When Cl substituting for Se in Pb8SSe3Te4 [R-3m] (1 in 6) is calculated with BLYP (remark: doubtful: it includes the strain energy of another functional's geometry), the substitution energy is -0.24 eV.

We ran GGA-PBEsol on a Mo dopant on a Si site in stannite Cu2HgSiTe4 (sublattice concentration 1/5) and found that its substitution energy is 1.61 eV.

When Cd substituting for Ag in delafossite AgAlO2 [R-3m] (1 in 7) is calculated with MACE-MPA-0 (machine-learned potential), the substitution energy is -0.20 eV.

We ran OFR2 on an O dopant on a C site in HfZrC [P3m1] (sublattice concentration 1/9) and found that its substitution energy is -3.30 eV.

We ran HSE06 hybrid DFT on Sn substituting for Bi in YBiO3 [C2/c] (1 in 8) and found that its substitution energy is 0.48 eV.

When an In dopant on a Sb site in enargite-type Cu3SbS4 (sublattice concentration 1/4) is calculated with r2SCAN meta-GGA, the substitution energy is -1.39 eV.

We ran OFR2 on a Ru dopant on a Ti site in L21 TiCu2Al (sublattice concentration 1/8) (remark: doubtful: it includes the strain energy of another functional's geometry) and found that its substitution energy is 1.80 eV.

When Cu substituting for Ca in Sr4CaO5 [I4/m] (1 in 4) is calculated with TM (remark: doubtful: it includes the strain energy of another functional's geometry), the substitution energy is 6.08 eV.

When Si substituting for Al (14-fold site) in Ti2Co4Al3 [P-3m1] (1 in 12) is calculated with r2SCAN meta-GGA (remark: doubtful), the substitution energy is 0.15 eV.

We ran r2SCAN meta-GGA on an In dopant on an Al site (next to 8 Al and 4 Cu) in CuAl7 [Cm] (sublattice concentration 1/42) and found that its substitution energy is 0.71 eV.

We ran SCAN+rVV10 on a W dopant on a Ga site in α-gallium sesquioxide [R-3c] (sublattice concentration 1/16) (remark: doubtful: it includes the strain energy of another functional's geometry) and found that its substitution energy is 3.43 eV.

When a Zr dopant on a Ti site in HfGa2-type TiAl2 (sublattice concentration 1/8) is calculated with GGA-PBEsol, the substitution energy is -0.12 eV.

When a Ta dopant on a Hf site (site 2 of 2) in TiHf2NbO8 [Pmm2] (sublattice concentration 1/4) is calculated with GGA-PBEsol (remark: doubtful), the substitution energy is 2.27 eV.

We ran DFT-LDA on a La dopant on a U site in cubic Laves phase UIr2 (sublattice concentration 1/8) and found that its substitution energy is -0.43 eV.

We ran GGA-PBEsol on a Cd dopant on an In site (site 5 of 7) in In7P6Sb [Cm] (sublattice concentration 1/21) and found that its substitution energy is 0.16 eV.

When Nb substituting for Ti in Ti6Pt7Al16 [Fm-3m] (1 in 6) is calculated with HSE06 hybrid DFT, the substitution energy is 0.39 eV.

We ran MACE-MPA-0 (machine-learned potential) on a Mg dopant on a Sn site in rutile tin(IV) oxide [P42/mnm] (sublattice concentration 1/8) and found that its substitution energy is 1.30 eV.

We ran HSE06 hybrid DFT on Al substituting for Sn in Au3SnP7 [P21/m] (1 in 4) and found that its substitution energy is -0.77 eV.

When a Sb dopant on a Ge site (site 1 of 2) in Y8Ge5Te [I-4] (sublattice concentration 1/10) is calculated with TM (remark: doubtful: it includes the strain energy of another functional's geometry), the substitution energy is -0.25 eV.

We ran r2SCAN meta-GGA on As substituting for N (site 2 of 8) in Zn3In2Ge3N8 [Pm] (1 in 16) and found that its substitution energy is 1.55 eV.

When an I dopant on a Se site (next to 1 Cd, 2 Pb and 3 Sn) in PbCdSn2Se4 [P2/m] (sublattice concentration 1/16) is calculated with HSE06 hybrid DFT (remark: doubtful: it includes the strain energy of another functional's geometry), the substitution energy is 0.68 eV.

We ran vdW-DF2 on a Cl dopant on a Br site (site 2 of 2) in Cs2TaSBr5 [I4mm] (sublattice concentration 1/20) (remark: doubtful: it includes the strain energy of another functional's geometry) and found that its substitution energy is -0.46 eV.

We ran r2SCAN+SOC on a S dopant on a P site (site 2 of 2) in In6NP4As [R3] (sublattice concentration 1/8) (remark: doubtful: it includes the strain energy of another functional's geometry) and found that its substitution energy is -0.22 eV.

We ran r2SCAN+rVV10 on an Al dopant on a vanadium site (site 1 of 2) in TaWV2S8 [Pmm2] (sublattice concentration 1/4) (remark: doubtful) and found that its substitution energy is 2.16 eV.

When Bi substituting for W (5-fold site) in La2W2O9 [P-1] (1 in 4) is calculated with AM05 (remark: doubtful: it includes the strain energy of another functional's geometry), the substitution energy is 7.45 eV.

When a Mg dopant on a Si site in CaF2-type cobalt disilicide (sublattice concentration 1/16) is calculated with GGA-PBEsol, the substitution energy is 1.63 eV.

When a Sn dopant on an Al site (site 2 of 2) in D022 vanadium trialuminide [I4/mmm] (sublattice concentration 1/27) is calculated with HSE06 hybrid DFT, the substitution energy is 1.26 eV.

When a Fe dopant on a Ru site in SrRu2GeAs [I4mm] (sublattice concentration 1/10) is calculated with HSE06 hybrid DFT, the substitution energy is 2.27 eV.

When Al substituting for Fe in L12 FePd3 [Pm-3m] (1 in 8) is calculated with r2SCAN meta-GGA, the substitution energy is -1.77 eV.

We ran GGA-PBEsol on a Se dopant on a Br site (4-fold site) in RbCu2Br3 [Cmcm] (sublattice concentration 1/12) and found that its substitution energy is 0.65 eV.

We ran GGA-PBEsol on a Hg dopant on an Au site (site 2 of 3) in Au5Cu6Zn [Immm] (sublattice concentration 1/15) and found that its substitution energy is 0.42 eV.

We ran HSE06 hybrid DFT on Fe substituting for Al (6-fold site) in Pt2Al3 [P-3m1] (1 in 18) and found that its substitution energy is 1.55 eV.